Formula	Space group	Case	Theory	Remark	Result
polar orthorhombic (Pca21) Hf0.5Zr0.5O2 with Ge on 6.25% of the cation sites and uncompensated vacancies on 3.12% of the O sites	-	stress-free, one quasi-random Hf15Zr15Ge2O62 cell, uniform polarization reversal through the tetragonal structure	HSE06 on r2SCAN+rVV10 geometries	not checked against measurements; the tetragonal structure is distorted; the reversed state isn't stable	barrier to reach the tetragonal phase 28.3 meV per formula unit
gas-phase reaction ScCl3(thf) → ScCl3 + THF	-	thf: tetrahydrofuran	a collision-limit estimate on PBE0-D3(BJ)	not checked against measurements	log10 of an upper bound on the high-pressure rate constant in s⁻¹ (200 °C) 0.9; log10 of an upper bound on the high-pressure rate constant in s⁻¹ (300 °C) 3.9; log10 of an upper bound on the high-pressure rate constant in s⁻¹ (400 °C) 6.0
bare cobalt(0001)	-	reaction Ru(tmm)(CO)3 → Ru(tmm)(CO)2* + CO* (Ru(tmm)(CO)3 = tricarbonyl(trimethylenemethane)ruthenium) at a full inhibitor layer of butanethiol (bound by BuSH → C4H9S* + ½ H2; 6.1 per nm²), lateral cell area 1.47 nm², under 10 Pa of gas	transition-state theory on r2SCAN+rVV10	not checked against measurements; from a constrained structure, not a true saddle; other bonds change too; the final products' energy is unknown; the inhibitors move aside, over an unknown barrier; the top may be a constrained point on the way into the layer; with estimated vibrations	log10 of the net rate per site in s⁻¹, ignoring competing reactions (150 °C) -77.3; log10 of the net rate per site in s⁻¹, ignoring competing reactions (250 °C) -62.8; log10 of the net rate per site in s⁻¹, ignoring competing reactions (350 °C) -52.9
amorphous In-Ga oxide (In:Ga = 1:1)	-	O atom (bonded to 2 In and 1 Ga; 3.12 Å from the defect) at interstitial H (charge -1; as H on metal; nearest metals Ga at 1.7 Å, In at 2.0 Å, Ga at 3.3 Å, In at 3.3 Å and In at 3.4 Å)	LAK on r2SCAN geometries	such values missed their lab check; a learned potential made the glass; usually not the lowest form at this charge	quadrupole coupling C_Q of ¹⁷O -5.08 MHz
free-standing brookite TiO₂(100) slab with 6 cation layers	-	planes indexed using lattice constants 9.2, 5.4, 5.1 Å, after adsorption of 1 HF on each face of the 28 Å² cell	one-shot HSE06 on r2SCAN+rVV10 orbitals and geometries	this method missed its lab check; sensitive to the arrangement of H; the k-mesh can miss a band edge	ionisation energy (from the bulk band edge, mean of both faces) 8.89 eV
free-standing (110) film of 16 cation layers cut from zinc blende (F-43m) AlN	-	indices defined for lattice constants 4.4, 4.4, 4.4 Å, nothing adsorbed	r2SCAN+rVV10	not checked against measurements	mean cation Bader charge in cation layer 1 (counted from the surface, mean of both faces) 2.35 e; mean cation Bader charge in cation layer 2 (counted from the surface, mean of both faces) 2.41 e; mean cation Bader charge in cation layer 3 (counted from the surface, mean of both faces) 2.40 e; mean cation Bader charge in cation layer 4 (counted from the surface, mean of both faces) 2.41 e; mean cation Bader charge in cation layer 5 (counted from the surface, mean of both faces) 2.41 e; mean cation Bader charge in cation layer 6 (counted from the surface, mean of both faces) 2.41 e
F⁺ fragment ion production via e⁻ + HOF → OH + F⁺ + 2e⁻ in the gas phase	-	-	ωB97M-V//ωB97X-D3(BJ)	not checked against measurements	thermochemical threshold energy at 0 K 19.47 eV
NH₃ adsorbed on the Hf/N-terminated HfN(100) surface	-	-	detailed balance with unit sticking on rev-vdW-DF2	this method missed its lab check on binding energies; the program warned about an electronic state	log10 of the desorption rate constant in s⁻¹ (200 °C) 4.5; log10 of the desorption rate constant in s⁻¹ (300 °C) 6.3; log10 of the desorption rate constant in s⁻¹ (400 °C) 7.5
perovskite-phase SrSnO₃	-	(001) layer biaxially strained by -2%, P21/m space group, pseudocubic a axis no longer than b	r2SCAN+rVV10	this method missed its lab check; r2SCAN+rVV10 missed a lab check of how strain shifts anatase's soft mode	soft-mode frequency along a 154 cm-1; soft-mode frequency along b 148 cm-1; soft-mode frequency along c 222 cm-1; soft-mode share of the ionic permittivity along a 0.28; soft-mode share of the ionic permittivity along b 0.25; soft-mode share of the ionic permittivity along c 0.10
InGaZnO₄	P2/m	O vacancy (VO), ordered cation arrangement, at the O site with 3 In and 1 Zn nearest neighbours, mean distance 2.12 Å, net magnetization 1 μB in charge state +1 and 0 μB in charge state 0, metastable structure in charge state 0	DD-r2SCAN	one charge is never the lowest (negative U); such values missed their lab check	relaxation energy (charge +1, from the geometry of charge 0) 1.27 eV; relaxation energy (charge 0, from the geometry of charge +1) 0.91 eV
amorphous oxide with a metal composition of In:Ga:Zn = 1:3:2	-	Ga atom (with a share of the trapped electrons; neighbours O at 1.85, 1.85 and 1.86 Å; nearest metal In at 2.67 Å; 1.6 Å from the defect) at an O vacancy (charge 0; the missing O was bonded to 2 In, 1 Ga and 1 Zn; nearest metals In at 1.4 Å, Ga at 1.6 Å, In at 2.5 Å, Zn at 2.6 Å and Ga at 3.7 Å)	r2SCAN meta-GGA	a learned potential made the glass	gain of s electrons in the atom's sphere (relative to the same atom without the defect) 0.05
HfO₂ in the polar orthorhombic (Pca2₁) phase with anion-site N (3.12%) and compensating vacancies on 1.56% of the O sites	-	(001) epilayer, biaxial strain ε∥ = +2%, cell contents Hf₃₂O₆₁N₂	r2SCAN+rVV10	-	effective coordination number of Hf 6.6; mean bond length of Hf 2.145 Å; effective coordination number of O 3.4; mean bond length of O 2.145 Å; effective coordination number of N 3.8; mean bond length of N 2.133 Å
Zn at the Cu(111)/β-Si₃N₄(0001) coincidence interface	-	one solute per 0.50 nm² of interface, lattice-matched at 9:1 surface cells with a 0° twist, mismatch strain of -0.3% and -0.3% taken up by Si₃N₄	DFT (PBEsol)	the same calculation in r2SCAN missed its lab check; an idealized interface, with no sites tried inside the Si3N4; the conductor would break within itself first; the fracture surfaces are metastable; includes a transfer of charge that parted faces wouldn't have	Rice-Wang change in the work of separation per solute atom (negative if embrittling) (solute on the Si3N4 fracture surface) 0.22 eV
polar orthorhombic (Pca21) ZrO2 with In on 3.12% of the cation sites and Ta on 3.12% of the cation sites	-	stress-free, one quasi-random Zr30InTaO64 cell, uniform polarization reversal with oxygen crossing the cation planes, through Pbcm	r2SCAN+rVV10	not checked against measurements	switching barrier 129.9 meV per formula unit; energy of the reversed state relative to the start, with the dopants left in place -0.3 meV per formula unit; spontaneous polarization (half the charge switched along c) 66.8 μC/cm²
amorphous SiO₂ with 4.1 OH/nm²	-	reaction O-H* + Ru(EtCp)2 → O-Ru(EtCp)* + EtCpH (Ru(EtCp)2 = bis(ethylcyclopentadienyl)ruthenium) at a full inhibitor layer of acetic acid (bound by AcOH + OH* → C2H3O2* + H2O; 3.4 per nm²), less one molecule per cell,, lateral cell area 1.45 nm², under 10 Pa of gas	transition-state theory on r2SCAN+rVV10	not checked against measurements; one patch of a glass that a learned potential made; the slab has a lower form; with estimated vibrations	Arrhenius activation energy of the reaction from the adsorbed state (250 °C) 2.02 eV; log10 of the prefactor of the reaction from the adsorbed state in s⁻¹ (250 °C) 11.1; log10 of the rate constant of the reaction from the adsorbed state in s⁻¹ (250 °C) -8.4; log10 of the reverse rate constant in s⁻¹ (250 °C) 5.5; Arrhenius activation energy of desorption of the gaseous product (250 °C) 1.21 eV; log10 of the prefactor of desorption of the gaseous product in s⁻¹ (250 °C) 17.7
hydroxylated α-Al2O3(0001), with 5.1 terminal OH and 5.1 bridging OH per nm²	-	reaction O-H* + HfCl4 → O-HfCl3* + HCl (first ligand exchange), cell area 1.37 nm²	r2SCAN+rVV10	includes a rearrangement of the surface; other bonds change too	zero-point correction to the adsorption energy before reaction -0.01 eV